PW6B95-D3(BJ)//ωB97X-D3(BJ) gives the reactant complex of the gas-phase ligand exchange Pt(acac)2 + BCl3 → Pt(acac)Cl + BCl2OC(CH3)(CHC(CH3)(O)) (singlet; acac: acetylacetonate) (remark: not checked against measurements) a ΔH_298 with respect to the isolated reactants of -13.1 kJ/mol. PW6B95-D3(BJ)//ωB97X-D3(BJ) gives the reactant complex of the gas-phase abstraction Cu(Me-amd) + CH3 → Cu(CH3NC(CH2)NCH3) + CH4 (doublet; Me-amd: N,N'-dimethylacetamidinate) (remark: not checked against measurements) a ΔH_298 with respect to the isolated reactants of -119.8 kJ/mol. ωB97M-V//ωB97X-D3(BJ) (ωB97X-V for some structures) predicts that the entrance-channel complex of the gas-phase Ni(CO)3 + PH3 → NiH(PH2)(CO)3 oxidative addition (calculated as a singlet) (remark: not checked against measurements) has a ΔH_298 with respect to the isolated reactants of -78.9 kJ/mol. PW6B95-D3(BJ)//ωB97X-D3(BJ) gives an intermediate complex in the ligand exchange Ti(CH3)Cl3 + Al(C2H5)3 → Ti(C2H5)(CH3)Cl2 + Al(C2H5)2Cl in the gas phase (on the singlet surface, new bonds made with the old ones still present) (remark: not checked against measurements) a ΔH_298 with respect to the isolated reactants of -58.4 kJ/mol. PW6B95-D3(BJ)//ωB97X-D3(BJ) gives the reactant complex for gas-phase abstraction from Pt(CH3)2(CO)2 by atomic chlorine to give Pt(CH2)(CH3)(CO)2 and HCl (doublet state) (remark: not checked against measurements) a ΔH_298 with respect to the isolated reactants of -101.5 kJ/mol. PBE0-D3(BJ)//ωB97X-D3(BJ) gives the gas-phase RuF5 + BCl3 ligand-exchange product complex before dissociation into RuClF4 and BCl2F (S = 3/2) (remark: not checked against measurements) a ΔH_298 with respect to the isolated reactants of -123.3 kJ/mol. ωB97M-V//ωB97X-D3(BJ) predicts that the gas-phase adduct of AlF3 with HBr preceding protonolysis to AlBrF2 and HF (calculated as a singlet) (remark: not checked against measurements) has a ΔH_298 with respect to the isolated reactants of -45.3 kJ/mol. PW6B95-D3(BJ)//ωB97X-D3(BJ) predicts that the reactant complex of the gas-phase ligand exchange WOF4 + SiH3N(CH3)2 → WO(N(CH3)2)F3 + SiH3F (singlet) (remark: not checked against measurements) has a ΔH_298 with respect to the isolated reactants of -91.8 kJ/mol. r²SCAN-D4//ωB97X-D3(BJ) gives an intermediate in the insertion reaction HfI4 + GeH2 → Hf(GeH2I)I3 in the gas phase (2S+1 = 1, bonds present: old and new, off-path structure) (remark: not checked against measurements) a ΔH_298 with respect to the isolated reactants of -140.9 kJ/mol. r²SCAN-D4//ωB97X-D3(BJ) gives an intermediate complex in the ligand exchange Pt(CH2CHCH2)2 + SiCl(CH3)3 → Pt(CH2CHCH2)Cl + Si(CH2CHCH2)(CH3)3 in the gas phase (singlet, containing the reactant's Pt–C bond and the product's Pt–Cl bond but no other reacting bond) (remark: not checked against measurements) a ΔH_298 with respect to the isolated reactants of 36.9 kJ/mol. ωB97M-V//ωB97X-D3(BJ) gives the product complex of Nb(N(CH3)2)5 + CH3OH → Nb(N(CH3)2)4(CH3O) + HN(CH3)2 (gas-phase protolysis) (calculated as a singlet) (remark: not checked against measurements) a ΔH_298 with respect to the isolated reactants of -107.4 kJ/mol. PW6B95-D3(BJ)//ωB97X-D3(BJ) predicts that the reactant complex of the gas-phase abstraction Ir(EtCp)(CO)2 + NH2 → Ir(cyclo[C(CHCH3)CHCHCHCH])(CO)2 + NH3 (doublet state) (remark: not checked against measurements) has a ΔH_298 with respect to the isolated reactants of -19.5 kJ/mol.